Relaxed structures from a DFT study of CO2 adsorbed on Al-terminated D023-ZrAl3(110)

They can include metastable forms and reference structures, such as a clean host or a free molecule. Learned potentials proposed many of the starting structures, and made any amorphous part.

A slab (Al66CO2Zr18), relaxed in rev-vdW-DF2 with the first 48 atoms held:
87
Lattice="12.1265 0 0 -0.2084 12.1247 0 0 0 25" pbc="T T F"
Al 6.063 0 6
Al 0.993 1.01 6
Al 8.05 2.021 6
Al 2.979 3.031 6
Al 10.036 4.042 6
Al 4.966 5.052 6
Al -0.104 6.062 6
Al 6.952 7.073 6
Al 1.882 8.083 6
Al 8.938 9.094 6
Al 3.869 10.104 6
Al 10.925 11.114 6
Al 3.529 0.505 7.417
Zr 10.662 1.439 7.417
Zr 5.437 2.602 7.417
Al 0.444 3.537 7.417
Al 7.502 4.546 7.417
Zr 2.508 5.481 7.417
Zr 9.41 6.644 7.417
Al 4.416 7.579 7.417
Al 11.474 8.588 7.417
Zr 6.481 9.523 7.417
Zr 1.256 10.685 7.417
Al 8.389 11.62 7.417
Al 6.063 0 8.834
Al 0.993 1.01 8.834
Al 8.05 2.021 8.834
Al 2.979 3.031 8.834
Al 10.036 4.042 8.834
Al 4.966 5.052 8.834
Al -0.104 6.062 8.834
Al 6.952 7.073 8.834
Al 1.882 8.083 8.834
Al 8.938 9.094 8.834
Al 3.869 10.104 8.834
Al 10.925 11.114 8.834
Zr 3.451 0.581 10.25
Al 10.584 1.516 10.25
Al 5.515 2.525 10.25
Zr 0.522 3.46 10.25
Zr 7.423 4.623 10.25
Al 2.43 5.558 10.25
Al 9.488 6.567 10.25
Zr 4.495 7.502 10.25
Zr 11.396 8.665 10.25
Al 6.403 9.599 10.25
Al 1.334 10.608 10.25
Zr 8.467 11.543 10.25
Al 6.057 0.006 11.586
Al 8.049 2.019 11.584
Al 10.04 4.037 11.584
Al -0.098 6.056 11.586
Al 1.881 8.082 11.584
Al 3.863 10.108 11.584
Al 1.009 1.027 11.744
Al 2.964 3.015 11.729
Al 4.978 5.064 11.722
Al 6.942 7.063 11.718
Al 8.948 9.103 11.716
Al 10.911 11.1 11.723
Zr 10.646 1.438 13.04
Zr 5.446 2.604 13.046
Zr 2.51 5.49 13.046
Zr 9.43 6.627 13.047
Zr 6.464 9.543 13.047
Zr 1.255 10.67 13.04
Al 3.425 0.601 13.384
Al 0.542 3.435 13.384
Al 7.455 4.609 13.414
Al 4.48 7.533 13.414
Al 11.411 8.64 13.417
Al 8.442 11.558 13.418
Al 6.047 0.018 14.242
Al 8.048 2.021 14.229
Al 10.054 4.026 14.24
Al -0.086 6.046 14.242
Al 1.882 8.081 14.229
Al 3.853 10.122 14.24
Al 5.012 5.099 14.528
Al 6.954 7.075 14.523
Al 8.941 9.096 14.523
Al 10.896 11.085 14.535
Al 0.893 0.909 14.685
Al 3.099 3.153 14.716
C 1.661 1.69 16.427
O 2.602 2.646 16.357
O 1.239 1.26 17.485

A slab (Al66CO2Zr18), relaxed in rev-vdW-DF2 with the first 48 atoms held:
87
Lattice="12.1265 0 0 -0.2084 12.1247 0 0 0 25" pbc="T T F"
Al 6.063 0 6
Al 0.993 1.01 6
Al 8.05 2.021 6
Al 2.979 3.031 6
Al 10.036 4.042 6
Al 4.966 5.052 6
Al -0.104 6.062 6
Al 6.952 7.073 6
Al 1.882 8.083 6
Al 8.938 9.094 6
Al 3.869 10.104 6
Al 10.925 11.114 6
Al 3.529 0.505 7.417
Zr 10.662 1.439 7.417
Zr 5.437 2.602 7.417
Al 0.444 3.537 7.417
Al 7.502 4.546 7.417
Zr 2.508 5.481 7.417
Zr 9.41 6.644 7.417
Al 4.416 7.579 7.417
Al 11.474 8.588 7.417
Zr 6.481 9.523 7.417
Zr 1.256 10.685 7.417
Al 8.389 11.62 7.417
Al 6.063 0 8.834
Al 0.993 1.01 8.834
Al 8.05 2.021 8.834
Al 2.979 3.031 8.834
Al 10.036 4.042 8.834
Al 4.966 5.052 8.834
Al -0.104 6.062 8.834
Al 6.952 7.073 8.834
Al 1.882 8.083 8.834
Al 8.938 9.094 8.834
Al 3.869 10.104 8.834
Al 10.925 11.114 8.834
Zr 3.451 0.581 10.25
Al 10.584 1.516 10.25
Al 5.515 2.525 10.25
Zr 0.522 3.46 10.25
Zr 7.423 4.623 10.25
Al 2.43 5.558 10.25
Al 9.488 6.567 10.25
Zr 4.495 7.502 10.25
Zr 11.396 8.665 10.25
Al 6.403 9.599 10.25
Al 1.334 10.608 10.25
Zr 8.467 11.543 10.25
Al 1.885 8.084 11.544
Al 8.051 2.02 11.585
Al 10.032 4.037 11.586
Al 12.018 6.062 11.581
Al 3.854 10.116 11.647
Al 5.852 12.119 11.571
Al 1.016 1.017 11.74
Al 2.986 3.031 11.684
Al 4.986 5.07 11.718
Al 6.936 7.062 11.724
Al 8.945 9.11 11.725
Al 10.925 11.099 11.71
Zr 5.461 2.598 13.035
Zr 2.496 5.482 13.031
Zr 9.412 6.622 13.046
Zr 10.674 1.413 13.089
Zr 6.451 9.536 13.061
Zr 1.267 10.687 13.098
Al 3.515 0.558 13.216
Al 0.52 3.478 13.445
Al 7.436 4.607 13.412
Al 4.452 7.526 13.442
Al 11.376 8.66 13.437
Al 8.413 11.562 13.375
Al 6.079 0 14.226
Al 8.057 2.018 14.242
Al 10.028 4.027 14.245
Al 12.011 6.048 14.229
Al 1.836 8.024 14.169
Al 3.892 10.064 14.402
Al 2.998 3.015 14.477
Al 4.971 5.053 14.535
Al 6.932 7.061 14.541
Al 8.904 9.09 14.536
Al 10.816 11.109 14.516
Al 0.945 1.063 14.681
C 1.975 11.289 15.383
O 2.984 10.645 15.921
O 1.672 0.125 16.108

A slab (Al66CO2Zr18), relaxed in rev-vdW-DF2 with the first 48 atoms held:
87
Lattice="12.1265 0 0 -0.2084 12.1247 0 0 0 25" pbc="T T F"
Al 6.063 0 6
Al 0.993 1.01 6
Al 8.05 2.021 6
Al 2.979 3.031 6
Al 10.036 4.042 6
Al 4.966 5.052 6
Al -0.104 6.062 6
Al 6.952 7.073 6
Al 1.882 8.083 6
Al 8.938 9.094 6
Al 3.869 10.104 6
Al 10.925 11.114 6
Al 3.529 0.505 7.417
Zr 10.662 1.439 7.417
Zr 5.437 2.602 7.417
Al 0.444 3.537 7.417
Al 7.502 4.546 7.417
Zr 2.508 5.481 7.417
Zr 9.41 6.644 7.417
Al 4.416 7.579 7.417
Al 11.474 8.588 7.417
Zr 6.481 9.523 7.417
Zr 1.256 10.685 7.417
Al 8.389 11.62 7.417
Al 6.063 0 8.834
Al 0.993 1.01 8.834
Al 8.05 2.021 8.834
Al 2.979 3.031 8.834
Al 10.036 4.042 8.834
Al 4.966 5.052 8.834
Al -0.104 6.062 8.834
Al 6.952 7.073 8.834
Al 1.882 8.083 8.834
Al 8.938 9.094 8.834
Al 3.869 10.104 8.834
Al 10.925 11.114 8.834
Zr 3.451 0.581 10.25
Al 10.584 1.516 10.25
Al 5.515 2.525 10.25
Zr 0.522 3.46 10.25
Zr 7.423 4.623 10.25
Al 2.43 5.558 10.25
Al 9.488 6.567 10.25
Zr 4.495 7.502 10.25
Zr 11.396 8.665 10.25
Al 6.403 9.599 10.25
Al 1.334 10.608 10.25
Zr 8.467 11.543 10.25
Al 8.055 2.018 11.587
Al 10.036 4.042 11.585
Al 12.017 6.066 11.588
Al 1.879 8.089 11.588
Al 3.869 10.104 11.585
Al 5.858 12.12 11.587
Al 1.003 1.02 11.713
Al 2.97 3.021 11.718
Al 4.976 5.062 11.718
Al 6.943 7.063 11.713
Al 8.958 9.113 11.738
Al 10.906 11.095 11.738
Zr 5.459 2.58 13.042
Zr 2.486 5.503 13.041
Zr 10.666 1.442 13.051
Zr 9.406 6.642 13.052
Zr 6.479 9.519 13.051
Zr 1.258 10.689 13.051
Al 3.485 0.566 13.404
Al 0.506 3.495 13.405
Al 7.439 4.589 13.404
Al 4.46 7.517 13.405
Al 11.39 8.671 13.405
Al 8.475 11.536 13.405
Al 8.065 2.012 14.246
Al 10.036 4.042 14.231
Al 12.007 6.071 14.246
Al 1.873 8.098 14.246
Al 3.868 10.104 14.231
Al 5.864 12.11 14.246
Al 1.057 1.076 14.516
Al 2.986 3.039 14.519
Al 4.959 5.045 14.518
Al 6.888 7.008 14.516
Al 8.809 8.963 14.696
Al 11.053 11.245 14.695
C 9.935 10.105 16.038
O 9.129 9.282 16.581
O 10.74 10.925 16.586

A slab (Al66CO2Zr18), relaxed in rev-vdW-DF2 with the first 48 atoms held:
87
Lattice="12.1265 0 0 -0.2084 12.1247 0 0 0 25" pbc="T T F"
Al 6.063 0 6
Al 0.993 1.01 6
Al 8.05 2.021 6
Al 2.979 3.031 6
Al 10.036 4.042 6
Al 4.966 5.052 6
Al -0.104 6.062 6
Al 6.952 7.073 6
Al 1.882 8.083 6
Al 8.938 9.094 6
Al 3.869 10.104 6
Al 10.925 11.114 6
Al 3.529 0.505 7.417
Zr 10.662 1.439 7.417
Zr 5.437 2.602 7.417
Al 0.444 3.537 7.417
Al 7.502 4.546 7.417
Zr 2.508 5.481 7.417
Zr 9.41 6.644 7.417
Al 4.416 7.579 7.417
Al 11.474 8.588 7.417
Zr 6.481 9.523 7.417
Zr 1.256 10.685 7.417
Al 8.389 11.62 7.417
Al 6.063 0 8.834
Al 0.993 1.01 8.834
Al 8.05 2.021 8.834
Al 2.979 3.031 8.834
Al 10.036 4.042 8.834
Al 4.966 5.052 8.834
Al -0.104 6.062 8.834
Al 6.952 7.073 8.834
Al 1.882 8.083 8.834
Al 8.938 9.094 8.834
Al 3.869 10.104 8.834
Al 10.925 11.114 8.834
Zr 3.451 0.581 10.25
Al 10.584 1.516 10.25
Al 5.515 2.525 10.25
Zr 0.522 3.46 10.25
Zr 7.423 4.623 10.25
Al 2.43 5.558 10.25
Al 9.488 6.567 10.25
Zr 4.495 7.502 10.25
Zr 11.396 8.665 10.25
Al 6.403 9.599 10.25
Al 1.334 10.608 10.25
Zr 8.467 11.543 10.25
Al 6.07 0.014 11.622
Al 10.027 4.044 11.58
Al -0.1 6.061 11.581
Al 1.882 8.081 11.579
Al 3.864 10.111 11.584
Al 1.021 1.022 11.711
Al 8.037 2.008 11.679
Al 2.986 3.016 11.72
Al 4.994 5.05 11.727
Al 6.939 7.055 11.72
Al 8.945 9.115 11.715
Al 10.9 11.101 11.709
Zr 10.7 1.46 13.024
Zr 2.517 5.485 13.042
Zr 9.425 6.661 13.042
Zr 1.224 10.663 13.031
Zr 5.455 2.547 13.14
Zr 6.462 9.525 13.055
Al 3.41 0.531 13.322
Al 0.542 3.479 13.374
Al 7.477 4.598 13.419
Al 4.491 7.495 13.413
Al 11.388 8.668 13.443
Al 8.39 11.638 13.365
Al 10.161 4.117 14.224
Al -0.078 6.084 14.228
Al 1.869 8.071 14.228
Al 3.786 10.039 14.23
Al 5.673 11.935 14.298
Al 8.373 2.18 14.402
Al 1.007 1.016 14.537
Al 2.938 3 14.53
Al 4.998 5.061 14.536
Al 6.957 7.059 14.537
Al 8.926 9.149 14.54
Al 10.868 11.137 14.534
O 5.891 1.376 15.202
C 7.064 1.88 15.897
O 6.988 2.077 17.076

A slab (Al66CO2Zr18), relaxed in rev-vdW-DF2 with the first 48 atoms held:
87
Lattice="12.1265 0 0 -0.2084 12.1247 0 0 0 25" pbc="T T F"
Al 6.063 0 6
Al 0.993 1.01 6
Al 8.05 2.021 6
Al 2.979 3.031 6
Al 10.036 4.042 6
Al 4.966 5.052 6
Al -0.104 6.062 6
Al 6.952 7.073 6
Al 1.882 8.083 6
Al 8.938 9.094 6
Al 3.869 10.104 6
Al 10.925 11.114 6
Al 3.529 0.505 7.417
Zr 10.662 1.439 7.417
Zr 5.437 2.602 7.417
Al 0.444 3.537 7.417
Al 7.502 4.546 7.417
Zr 2.508 5.481 7.417
Zr 9.41 6.644 7.417
Al 4.416 7.579 7.417
Al 11.474 8.588 7.417
Zr 6.481 9.523 7.417
Zr 1.256 10.685 7.417
Al 8.389 11.62 7.417
Al 6.063 0 8.834
Al 0.993 1.01 8.834
Al 8.05 2.021 8.834
Al 2.979 3.031 8.834
Al 10.036 4.042 8.834
Al 4.966 5.052 8.834
Al -0.104 6.062 8.834
Al 6.952 7.073 8.834
Al 1.882 8.083 8.834
Al 8.938 9.094 8.834
Al 3.869 10.104 8.834
Al 10.925 11.114 8.834
Zr 3.451 0.581 10.25
Al 10.584 1.516 10.25
Al 5.515 2.525 10.25
Zr 0.522 3.46 10.25
Zr 7.423 4.623 10.25
Al 2.43 5.558 10.25
Al 9.488 6.567 10.25
Zr 4.495 7.502 10.25
Zr 11.396 8.665 10.25
Al 6.403 9.599 10.25
Al 1.334 10.608 10.25
Zr 8.467 11.543 10.25
Al 6.047 -0.001 11.637
Al 8.054 2.009 11.572
Al 10.036 4.046 11.579
Al 12.018 6.062 11.579
Al 1.894 8.079 11.572
Al 3.869 10.12 11.637
Al 1.022 1.015 11.716
Al 2.975 3.002 11.716
Al 4.981 5.069 11.716
Al 6.928 7.08 11.726
Al 8.931 9.118 11.726
Al 10.908 11.099 11.716
Zr 10.695 1.458 13.036
Zr 5.47 2.615 13.045
Zr 2.491 5.448 13.036
Zr 9.405 6.648 13.044
Zr 1.244 10.652 13.045
Zr 6.42 9.583 13.143
Al 4.457 7.47 13.346
Al 8.499 11.582 13.346
Al 3.572 0.463 13.37
Al 7.43 4.654 13.416
Al 11.365 8.658 13.415
Al 0.538 3.444 13.454
Al 8.15 2.148 14.207
Al 10.064 4.068 14.225
Al 11.997 6.035 14.225
Al 1.757 7.981 14.207
Al 6.333 0.235 14.354
Al 3.64 9.831 14.355
Al 1.068 0.978 14.536
Al 3.014 2.957 14.536
Al 4.965 5.059 14.538
Al 6.925 7.086 14.54
Al 8.925 9.121 14.54
Al 10.918 11.115 14.538
C 5.591 10.398 15.369
O 4.536 9.881 15.954
O 6.089 11.463 15.952
